SbScY in P4/nmm, #129 was studied in r2SCAN, where its volume equals 25.6 Å^3/atom.

K5PS in P4/mmm was studied in HSE06, where its volume equals 32.5 Å^3/atom.